First-principles data

the gas-phase reaction Nb(OEt)5 + H2 → NbH(OEt)4 + EtOH; PBE0-D3(BJ); magnitude of the transition state's imaginary frequency: 1114 cm-1; H-H distance in the transition state (breaking bond): 1.002 Å; Nb-O distance in the transition state (breaking bond): 2.192 Å; O-H distance in the transition state (forming bond): 1.257 Å; Nb-H distance in the transition state (forming bond): 2.047 Å
Ge–H bond cleavage by F⁻ in the germanium cluster model GeH(GeH3)2–H in aqueous solution, with 2 extra water molecules treated explicitly, 1 mol L⁻¹ etchant, direct pathway involving no adduct; LC-ωPBE-D3(BJ)/SMD//B3LYP-D4 (remark: this method missed its lab check; the change with temperature is unreliable; ωB97M-V's barriers for Ge and SiGe are far above those from measured etch rates); log10 of the Eyring rate per bond in s⁻¹ (80 °C, 1 mol/L of etchant): -13.9
antipolar orthorhombic (Pbca) Hf0.5Zr0.5O2 with La on 12.5% of the cation sites and F on 6.25% of the anion sites, stress-free, one quasi-random Hf14Zr14La4O60F4 cell; LDA (remark: not checked against measurements); energy relative to the polar Pca21 phase: -5.5 meV per formula unit
amorphous HfO2 with 6.7 OH per nm², surface Hf atom (bonded to 6 O, and to O of the adsorbate; 3.0 Å below the adsorbate-free surface's top heavy atom) beside intact adsorbed BuOH, coverage 0.84 per nm²; r2SCAN ΔSCF on r2SCAN+rVV10 geometries (remark: its lab check passed, but had no case like this; one small patch, and a learned potential made the glass; less sure for a transition metal in a compound); core-level Hf 4f7/2 binding-energy shift (relative to the substrate's own line): 0.43 eV; initial-state part of the Hf 4f7/2 shift (relative to the substrate's own line): 0.29 eV; final-state (screening) part of the Hf 4f7/2 shift (relative to the substrate's own line): 0.14 eV
hcp lead, crystal structure from r2SCAN; LAK + Boltzmann transport with a constant mean free path (remark: the same calculation in r2SCAN missed its lab check); apparent carrier density from the size of the mean Hall coefficient at 295 K: 15.3 ×10²² cm⁻³; Hall mobility at 295 K per nm of mean free path: 0.471 cm²/(V s)
gas-phase reaction [Bi(OSiMe3)3]2 → 2 Bi(OSiMe3)3; a collision-limit estimate on ωB97M-V//PBE0-D3(BJ) (remark: not checked against measurements); log10 of an upper bound on the high-pressure rate constant in s⁻¹ (200 °C): 10.5; log10 of an upper bound on the high-pressure rate constant in s⁻¹ (300 °C): 12.5
polar orthorhombic (Pca21) Hf0.25Zr0.75O2 with Ce on 6.25% of the cation sites, stress-free, one quasi-random Zr23Hf7Ce2O64 cell; r2SCAN+rVV10; effective coordination number of O: 3.4; mean bond length of O: 2.149 Å
Cu_5 adsorbed on Cl-covered α-cristobalite SiO2(101) (4.9 Cl/nm²), minimum-energy configuration found, non-reacted with the surface; rev-vdW-DF2 (remark: the same calculation in r2SCAN+rVV10 missed its lab check; rests on an intact structure that is metastable against reacting with the surface); energy to detach one atom as an isolated adatom: 1.92 eV
4H-silicon carbide, C antisite on the Si site neighboring the H interstitial (C_Si–H_i), 4H polytype, charge +1, Cs symmetry, local vibrational mode: the 6th highest of 6, mostly of atoms other than the defect's H and C, in a phonon gap; r2SCAN; share of the mode's kinetic energy (on a C 1.53 Å from the defect's C, the higher in share of 2 such): 0.43; share of the mode's kinetic energy (on a C 1.54 Å from the defect's C): 0.19; share of the mode's kinetic energy (on a C 1.53 Å from the defect's C, the lower in share of 2 such): 0.07; share of the mode's kinetic energy (on the defect's H): 0.03
C2H5(a) → CH3(a) + CH2(a) at the Si-terminated CoSi2(111) surface; harmonic transition-state theory on r2SCAN+rVV10//rev-vdW-DF2 (remark: the same calculation in rev-vdW-DF2 missed its lab check on barriers); log10 of the forward rate constant in s⁻¹ (200 °C): -5.2; log10 of the forward rate constant in s⁻¹ (300 °C): -2.1; log10 of the forward rate constant in s⁻¹ (400 °C): 0.1; log10 of the backward rate constant in s⁻¹ (300 °C, per site at unit coverages): -2.2
HF on amorphous Ta2O5 with 4.7 OH/nm², not dissociated, surface concentration 0.79E14 cm-2; r2SCAN+rVV10 (remark: one small patch, and a learned potential made the glass; the surface is metastable, as it has a lower form); net Bader charge on the adsorbate: -0.07 e; vacuum level shift on adsorption: 0.70 eV
amorphous In-Ga-Zn oxide (In:Ga:Zn = 1:3:6), Ga atom (bonded to 4 O at 1.80 to 1.89 Å) (the higher in coupling of 2 such), defect-free, quenched sample 2; r2SCAN (remark: such values missed their lab check; a learned potential made the glass); quadrupole coupling C_Q of ⁷¹Ga: 22.7 MHz; field-gradient asymmetry η: 0.66
Cl/c-TaN(100) (cubic phase) with 10.4 Cl atoms nm⁻² adsorbed on the originally clean surface, reaction Cl(g) → Cl(surface), simulation cell with a 0.77 nm² cross-section parallel to the surface; rev-vdW-DF2//r2SCAN+rVV10 (remark: not checked against measurements; a rebuilt layer, which a real surface needn't reach; r2SCAN+rVV10's magnetism here may be an artefact; the slab may be too thin; the starting surface has a lower form); mean reaction energy (from zero up to this coverage): -3.76 eV
Ge–H bond rupture by H2O attack on the Ge model cluster GeH(GeH3)2–H in liquid water, 1 further explicit water, in pure water, direct path with no adduct; ωB97M-V/SMD//B3LYP-D4 (remark: this method missed its lab check); electronic energy of the reactant complex relative to the separated reactants: -18.1 kJ/mol; electronic energy of the transition state relative to the separated reactants (Ge-O forms, Ge-H breaks and H transfer): 177.4 kJ/mol; electronic energy of the product complex relative to the separated reactants: 5.7 kJ/mol
aluminum nitride in P6_3mc, wurtzite phase, under pure shear stress on the (10-10) plane in the [0001] direction; r2SCAN; strain energy (at 1.4% shear strain): 0.8 meV/atom; strain energy (at 3.5% shear strain): 4.9 meV/atom; strain energy (at 7% shear strain): 19.6 meV/atom; strain energy (at 10.5% shear strain): 44.0 meV/atom; strain energy (at 14% shear strain): 77.6 meV/atom; strain energy (at 17.5% shear strain): 120.0 meV/atom
a shorted capacitor of polar (Pca21) Hf0.5Zr0.5O2 (001) between Mo(110) electrodes, 8 cation planes thick, ordered alloy, bcc Mo strained to fit the film, abrupt single-domain model, polarization counted from cubic fluorite; RPBE on r2SCAN+rVV10 geometries (remark: the same calculation in r2SCAN+rVV10 missed its lab check; includes any change in the interface's bonding); change in the electron barrier on polarization switching (pointing away from the electrode minus toward it): 0.20 eV
amorphous In-Ga-Zn oxide (In:Ga:Zn = 1:1:4), In atom (with a share of the trapped electrons; neighbours O at 2.08, 2.11 and 2.12 Å; nearest metal In at 2.76 Å; 3.77 Å from the defect) at interstitial H (charge -1; as a hydroxyl; nearest metals Zn at 2.4 Å, Zn at 2.4 Å, Ga at 3.1 Å, In at 3.4 Å and Ga at 3.4 Å); r2SCAN (remark: a learned potential made the glass; metals trap two of the electrons, and in HSE06 such forms are almost never as stable as charge +1); gain of s electrons in the atom's sphere (relative to the same atom without the defect): 0.11
slab of Si(111) whose top-layer atoms are each capped with one H, etch step (*Si)GeCl3 → *SiCl + GeCl2(g) (GeCl2 leaving), computational cell spanning 1.15 nm² in the surface plane; r2SCAN+rVV10; length of the new Si-Cl bond in the product: 2.09 Å
CoAl in Pm-3m, slip by [001] on (110), under 3% compressive strain along the plane's normal, counting the work against that constant stress; PBEsol on r2SCAN geometries (remark: not checked against measurements); unstable stacking fault energy (relaxed only along the normal): 2417 mJ/m²
gas-phase bond fission of HfF3(NH3) yielding HfF2(NH3) + F; CCSD(T)//ωB97X-D3(BJ) (remark: not checked against measurements; the spin-orbit correction may lower a closed shell slightly too much); bond dissociation energy at 0 K: 6.58 eV
gaseous WCp(CO), name: carbonyl(cyclopentadienyl)tungsten; ωB97M-V//ωB97X-D3(BJ) (remark: a ground state's spin is unsure; spin-contaminated; the ion may have a lower form); change in the anion's energy on relaxing from the neutral's geometry: 0.05 eV
reaction H2* → 2 H* on Si-terminated tetragonal MoSi2(112) precovered with 14.5 O per nm², 1.24 nm² of surface per periodic cell; optB88-vdW//rev-vdW-DF2 (remark: not checked against measurements; the surface itself rearranges; the layer has a lower arrangement that the search missed; may include a further rebuilding of the surface); reaction energy (each species adsorbed separately): -1.24 eV
gas-phase dissociative ionization e⁻ + GeMeF → GeMe + F⁺ + 2 e⁻; CCSD(T)//ωB97X-D3(BJ) (remark: not checked against measurements); thermochemical threshold energy at 0 K: 22.79 eV
amorphous 1:1:2 indium-gallium-zinc oxide, Zn atom (bonded to 4 O; 3.94 Å from the defect) at interstitial H (charge -1; as a hydroxyl; nearest metals Ga at 2.5 Å, Zn at 2.8 Å, In at 2.9 Å, Ga at 3.0 Å and Zn at 3.3 Å); LAK on r2SCAN geometries (remark: such values missed their lab check; a learned potential made the glass; metals trap two of the electrons, and in HSE06 such forms are almost never as stable as charge +1; includes a lasting rearrangement of the glass); quadrupole coupling C_Q of ⁶⁷Zn: -29.4 MHz
single Ir atom on unsupported pristine single-layer graphene at 2% equibiaxial tensile strain; r2SCAN+rVV10 (remark: not checked against measurements); barrier to pass through the sheet from where it lands: 6.82 eV
polar o-Hf0.5Zr0.5O2 with 9.38% of the cations replaced by Ti, fully relaxed, one Zr15Hf14Ti3O64 SQS, lowest unconstrained polarization switching pathway found for 32 f.u.; LDA (remark: not checked against measurements; may be too low; the saddle is unconfirmed); switching barrier: 35.0 meV per formula unit
V_Ga near the interface of pseudomorphic Al0.5Ga0.5N on GaN(0001), 6.0 Å into the Al0.5Ga0.5N from interface 2, the N face, (000-1), of GaN against Al0.5Ga0.5N, at a site bonded to 4 N, Fermi level at the VBM of GaN, against α-Ga; HSE06 (remark: one site in one model; a hybrid's energy for a metal is a doubtful reference; not checked against measurements); formation energy (charge 0): 7.82 eV; formation energy (charge -1): 9.00 eV; formation energy (charge -2): 10.58 eV
zinc oxide, P dopant on a Zn site (P_Zn), charge-state-specific ground-state geometry; r2SCAN (remark: not checked against measurements); lowest principal value of the elastic dipole (positive if it expands the crystal) (charge +3, Fermi level at the valence band top): 9.1 eV; middle principal value of the elastic dipole (positive if it expands the crystal) (charge +3, Fermi level at the valence band top): 12.0 eV; highest principal value of the elastic dipole (positive if it expands the crystal) (charge +3, Fermi level at the valence band top): 12.0 eV
clean Mo(110) surface versus an a-SiO2 surface with 4.1 OH groups per nm², initial uptake of tetrakis(dimethylamido)titanium with no inhibitor, precursor gas at 10 Pa; transition-state theory on optB88-vdW//r2SCAN+rVV10 (no better than guessing on published processes) (remark: r2SCAN+rVV10 missed its lab check on sticking probabilities; first steps on ideal surfaces, not a film's selectivity; one patch of a glass that a learned potential made; the slab has a lower form; this approach missed its lab check on selectivity; uptake on Mo(110) may be too high; uptake on SiO2 may be too high); log10 of the uptake rate on Mo(110) over that on SiO2 (150 °C): 0.0; log10 of the uptake rate on Mo(110) over that on SiO2 (250 °C): 0.0; log10 of the uptake rate on Mo(110) over that on SiO2 (350 °C): 0.0
monoclinic gallium oxide, Cu dopant on a Ga site (Cu_Ga), charge-state-specific ground-state geometry; DD-r2SCAN (remark: not checked against measurements); relaxation volume (charge -1, Fermi level at the valence band top): 3.0 Å³; relaxation volume (charge -1, Fermi level at the conduction band bottom): -4.2 Å³
gaseous InH(OMe)2, name: hydridodimethoxoindium; binary-encounter-Bethe (BEB) theory on Hartree-Fock orbitals with an ωB97M-V threshold (remark: not checked against measurements); total electron-impact ionization cross section at 70 eV: 13.1 Å²; total electron-impact ionization cross section at 100 eV: 13.1 Å²; total electron-impact ionization cross section at 200 eV: 11.0 Å²; total electron-impact ionization cross section at 500 eV: 6.79 Å²; total electron-impact ionization cross section at 1000 eV: 4.21 Å²
the reaction SiI2N(CH3)2* → SiIN(CH3)2* + I* on Si-terminated Mo3Si(110); optB88-vdW//rev-vdW-DF2 (remark: the same calculation in rev-vdW-DF2 missed its lab check; the saddle has no imaginary mode on a rigid slab); activation barrier from the adsorbed reactant: 0.14 eV